First-principles data

With r2SCAN, we obtain for CuHf2Si3 (#74) a mean atomic volume of 15.7 Å³/atom. Calculations on AgV2O5 (Pnma) with r2SCAN+U (remark: the magnetic order is undecided) yield a magnetic moment of 0.12 μB per atom. Calculations on ZrGe2N4 (#166) with r2SCAN yield a ΔHf of -0.60 eV atom⁻¹. With r2SCAN+rVV10, we obtain for CrAs (#225) a magnetic moment of 1.51 μB per atom. In experiments on CrAs (zincblende, F-43m), the saturation moment per atom is 1.5 μB (film, 300 K, epitaxial on GaAs(001), field in plane, SQUID magnetometry). Calculations on MnVO4 (P21) with a test of r2SCAN+U's magnetic order (no splitting calculated) yield a mean altermagnetic spin-splitting energy calculated with the HSE06 hybrid functional of 0.000 eV. Calculations on Zn3Be3P4 (#215) with r2SCAN yield a ρ of 3.75 g cm⁻³, an E_hull (compound itself excluded from the hull) of 234 meV/atom and a cohesive energy (E_coh) of 3.01 eV atom⁻¹. With r2SCAN+rVV10, we obtain for SbAs3 (C2/m) a magnetic moment of 0.00 μB per atom. With r2SCAN+U, we obtain for MoMnO4 (#4) a magnetic moment of 0.83 μB per atom.